Simulation summary

- reaction Rh(acac)(cod)* → Rh(CH3C(O)CHC(CH2)O)(cod)* + H* on Rh(211) precovered with 5.6 Al per nm², 1.78 nm² cell, acac: acetylacetonate, cod: 1,5-cyclooctadiene: harmonic transition-state theory on RPBE//rev-vdW-DF2 (remark: may be too fast, as any rise to the separated fragments isn't counted) log₁₀ of the surface reaction probability per collision from the gas phase at 300 °C -6.8
- the reaction Ru(CH2CHCH2)2(cod)* → Ru(CH2CHCH2)(CH2CCH2)(cod)* + H* on Ru(0001) precovered with 1.9 CH2CHCH2 per nm², 1.59 nm² cell, cod: 1,5-cyclooctadiene: harmonic transition-state theory on optB88-vdW//rev-vdW-DF2 (remark: the same calculation in rev-vdW-DF2 missed its lab check on clean surfaces' barriers; any barrier to entering the layer is left out; may be too fast, as any rise to the separated fragments isn't counted) decadic logarithm of the reactive sticking coefficient at 300 °C in the absence of blocking by the layer 0.0
- the reaction SiCl3OH* → SiCl2OH* + Cl* on Si-terminated Mo3Si(110) precovered with 11.8 O per nm², 1.35 nm² cell: harmonic transition-state theory on RPBE//rev-vdW-DF2 (remark: the layer has a lower arrangement that the search missed; the surface itself rearranges) decadic logarithm of the reactive sticking coefficient at 300 °C in the absence of blocking by the layer -19.0
- the reaction (CH3)3CNH2* → (CH3)3CNH* + H* on Mo(110) precovered with 2.3 acac per nm², 1.75 nm² cell, acac: acetylacetonate: harmonic transition-state theory on RPBE//rev-vdW-DF2 (remark: the layer has a lower arrangement that the search missed; the barrier may be too high, as the path starts above the reactants' lowest state; any barrier to entering the layer is left out; may be too fast, as any rise to the separated fragments isn't counted) decadic logarithm of the reactive sticking coefficient at 300 °C in the absence of blocking by the layer -22.6
- reaction Ru(C6H6)(chd)* → Ru(cyclo[CH2CHCHCHCHCH])(C6H6)* + H* on Al-terminated RuAl(100) precovered with 22.3 Ru per nm², 1.61 nm² cell, chd: 1,3-cyclohexadiene: harmonic transition-state theory on RPBE//rev-vdW-DF2 (remark: the barrier may be far too high, as the path may not begin at the reactant's lowest pose; the saddle has no imaginary mode on a rigid slab; the program warned about an electronic state; the search may have missed a lower arrangement of the layer; DFT didn't follow the whole path; may be too fast, as any rise to the separated fragments isn't counted) log₁₀ of the surface reaction probability per collision from the gas phase at 300 °C 0.0
- Ir(hfac)(CO)2* → Ir(hfac)(CO)* + CO* on Ir(111) at 11.2 Al per nm² precoverage, 1.61 nm² cell, hfac: hexafluoroacetylacetonate: harmonic transition-state theory on optB88-vdW//rev-vdW-DF2 (remark: the same calculation in rev-vdW-DF2 missed its lab check on clean surfaces' barriers; the surface itself rearranges; the search may have missed a lower arrangement of the layer; may be too fast, as any rise to the separated fragments isn't counted) log₁₀ of the surface reaction probability per collision from the gas phase at 300 °C 0.0
- the reaction SiCl2F2* → SiCl2F* + F* on Ru/Si-terminated CsCl-type RuSi(110) precovered with 12.3 F per nm², 0.97 nm² cell: harmonic transition-state theory on RPBE//rev-vdW-DF2 (remark: the layer has a lower arrangement that the search missed; the surface itself rearranges; counts from the reactant's rearranged layer; may include a further rebuilding of the surface; only an estimate, as no saddle converged) decadic logarithm of the reactive sticking coefficient at 300 °C in the absence of blocking by the layer -37.6
- elementary step Si2Cl6* → SiCl2SiCl3* + Cl* on the Ni/Si-terminated NiSi(111) surface precovered by 0.6 iPr-dad nm⁻², 1.54 nm² cell, iPr-dad: 1,4-diisopropyl-1,4-diazabutadiene: harmonic transition-state theory on RPBE//rev-vdW-DF2 (remark: may be too fast, as any rise to the separated fragments isn't counted) decadic logarithm of the reactive sticking coefficient at 300 °C in the absence of blocking by the layer -17.6
- the reaction Co(tmeda)Cl2* → Co(tmeda)Cl* + Cl* on Co/Si-terminated CoSi(100) precovered with 14.1 Si per nm², 1.56 nm² cell, tmeda: tetramethylethylenediamine: harmonic transition-state theory on r2SCAN+rVV10//rev-vdW-DF2 (remark: the same calculation in rev-vdW-DF2 missed its lab check on clean surfaces' barriers; the surface itself rearranges; the energy of spin polarization is rev-vdW-DF2's; the slab's lower magnetic state isn't used; may be too fast, as any rise to the separated fragments isn't counted) log₁₀ of the surface reaction probability per collision from the gas phase at 300 °C 0.0
- reaction Cu(hfac)(cod)* → Cu(cyclo[CH2CH2CHCHCH2CHCHCH])(hfac)* + H* on Al-terminated θ-CuAl2(001) precovered with 1.6 hfac per nm², 1.83 nm² cell, cod: 1,5-cyclooctadiene, hfac: hexafluoroacetylacetonate: harmonic transition-state theory on r2SCAN+rVV10//rev-vdW-DF2 (remark: the same calculation in rev-vdW-DF2 missed its lab check on clean surfaces' barriers; the barrier may be far too high, as the path may not begin at the reactant's lowest pose; the surface itself rearranges; the layer rearranges into a higher form than its reference, and a lower one may exist; the barrier may be too low, as DFT didn't follow the whole path; may be too fast, as any rise to the separated fragments isn't counted) decadic logarithm of the reactive sticking coefficient at 300 °C in the absence of blocking by the layer 0.0
- reaction Co(CO)3(NO)* → Co(CO)2(NO)* + CO* on the Al/Co termination of CoAl(110) precovered by CH3CH(CH2)CH3 at 2.2 per nm², A = 0.91 nm²: harmonic transition-state theory on RPBE//rev-vdW-DF2 (remark: any barrier to entering the layer is left out; the saddle is mainly another motion than the bond's breaking; may be too fast, as any rise to the separated fragments isn't counted) decadic logarithm of the reactive sticking coefficient at 300 °C in the absence of blocking by the layer -0.4
- the reaction Si3H8* → SiH3SiHSiH3* + H* on Si-terminated TaSi2(10-12) precovered with 7.9 CH3O per nm², 1.53 nm² cell: harmonic transition-state theory on optB88-vdW//rev-vdW-DF2 (remark: the same calculation in rev-vdW-DF2 missed its lab check on clean surfaces' barriers; the layer has a lower arrangement that the search missed; the surface itself rearranges; counts from the reactant's rearranged layer; the top may be too high, as its layer is in a higher form than the reactant's; the search may have missed a lower arrangement of the layer; may include a further rebuilding of the surface; getting through the layer probably has a higher barrier; only an estimate, as no saddle converged; further bonds break past the saddle) decadic logarithm of the reactive sticking coefficient at 300 °C in the absence of blocking by the layer -17.2
- surface reaction SiH2I2* → SiH2I* + I* over IrSi(011), Si-terminated, axes b < a < c, with a preadsorbed Ir density of 19.1 per nm², A = 1.57 nm²: harmonic transition-state theory on r2SCAN+rVV10//rev-vdW-DF2 (remark: the same calculation in rev-vdW-DF2 missed its lab check on clean surfaces' barriers; the surface itself rearranges; the saddle is mainly another motion than the bond's breaking) log₁₀ of the surface reaction probability per collision from the gas phase at 300 °C 0.0
- reaction Ti(CH3)2Cp2* → Ti(CH3)2(Cp)* + (Cp)* on Si-terminated C54-TiSi2(111) precovered with 8.8 Si per nm², A = 1.82 nm²: harmonic transition-state theory on RPBE//rev-vdW-DF2 (remark: the search may have missed a lower arrangement of the layer; may be too fast, as any rise to the separated fragments isn't counted) log₁₀ of the surface reaction probability per collision from the gas phase at 300 °C -20.9
- dissociation of adsorbed AlH(CH3)2 into adsorbed AlH(CH3) and CH3 on Al-terminated Al3Ta(110) with 5.7 preadsorbed I atoms per nm², A = 1.4 nm²: harmonic transition-state theory on optB88-vdW//rev-vdW-DF2 (remark: the same calculation in rev-vdW-DF2 missed its lab check on clean surfaces' barriers; the layer rearranges into a higher form than its reference, and a lower one may exist; any barrier to entering the layer is left out; only an estimate, as no saddle converged; further bonds break past the saddle) decadic logarithm of the reactive sticking coefficient at 300 °C in the absence of blocking by the layer 0.0
- reaction Al(CH3CH(CH2)CH3)3* → Al(CH3CH(CH2)CH3)2* + CH3CH(CH2)CH3* on Al/Sc-terminated Al3Sc(111) precovered with 2.0 acac per nm², 2.03 nm² cell, acac: acetylacetonate: harmonic transition-state theory on RPBE//rev-vdW-DF2 (remark: the layer rearranges into a higher form than its reference, and a lower one may exist; may be too fast, as any rise to the separated fragments isn't counted) decadic logarithm of the reactive sticking coefficient at 300 °C in the absence of blocking by the layer -25.7
- the reaction Al(CH3)2Cl* → Al(CH3)2* + Cl* on Al/Ni-terminated NiAl(110) precovered with 3.0 (EtCp) per nm², 1.64 nm² cell: harmonic transition-state theory on RPBE//rev-vdW-DF2 (remark: getting through the layer probably has a higher barrier; may be too fast, as any rise to the separated fragments isn't counted) decadic logarithm of the reactive sticking coefficient at 300 °C in the absence of blocking by the layer -19.9
- elementary step AlI3* → AlI2* + I* on the Al termination of Al3Ti(110) at 15.0 nm⁻² F precoverage, A = 1.4 nm²: harmonic transition-state theory on optB88-vdW//rev-vdW-DF2 (remark: the same calculation in rev-vdW-DF2 missed its lab check on clean surfaces' barriers; the layer has a lower arrangement that the search missed; the surface itself rearranges; the layer rearranges into a higher form than its reference, and a lower one may exist; may include a further rebuilding of the surface; any barrier to entering the layer is left out; only an estimate, as no saddle converged; may be too fast, as any rise to the separated fragments isn't counted) decadic logarithm of the reactive sticking coefficient at 300 °C in the absence of blocking by the layer -5.5
- WOCl4(ads) → WCl4(ads) + O(ads) on Si-terminated tetragonal WSi2(112), CH3-precovered at 4.8 nm⁻², A = 1.24 nm²: harmonic transition-state theory on rev-vdW-DF2 (remark: this method missed its lab check on clean surfaces' barriers; may be too fast, as any rise to the separated fragments isn't counted) decadic logarithm of the reactive sticking coefficient at 300 °C in the absence of blocking by the layer -10.9
- dissociation of adsorbed SiH3N(CH3)2 into adsorbed N(CH3)2 and SiH3 on the Si-terminated (112) surface of tetragonal MoSi2 carrying 14.5 F atoms per nm², A = 1.24 nm²: harmonic transition-state theory on RPBE//rev-vdW-DF2 (remark: the layer has a lower arrangement that the search missed; the barrier may be too high, as the path starts above the reactants' lowest state; the surface itself rearranges; the layer rearranges into a higher form than its reference, and a lower one may exist; may include a further rebuilding of the surface; may be too fast, as any rise to the separated fragments isn't counted) decadic logarithm of the reactive sticking coefficient at 300 °C in the absence of blocking by the layer -43.3
- reaction SiH2Cl2* → SiHCl2* + H* on Si-terminated NiSi2(111) precovered with 1.7 PF3 per nm², A = 1.15 nm²: harmonic transition-state theory on optB88-vdW//rev-vdW-DF2 (remark: the same calculation in rev-vdW-DF2 missed its lab check on clean surfaces' barriers) decadic logarithm of the reactive sticking coefficient at 300 °C in the absence of blocking by the layer -3.1
- surface reaction NbF5* → NbF4* + F* over Si-terminated NbSi2(10-12) with a preadsorbed F density of 13.7 per nm², A = 1.53 nm²: harmonic transition-state theory on optB88-vdW//rev-vdW-DF2 (remark: the same calculation in rev-vdW-DF2 missed its lab check on clean surfaces' barriers; the surface itself rearranges; the layer rearranges into a higher form than its reference, and a lower one may exist; may include a further rebuilding of the surface; no saddle, and the path may rise further; may be too fast, as any rise to the separated fragments isn't counted) decadic logarithm of the reactive sticking coefficient at 300 °C in the absence of blocking by the layer -25.0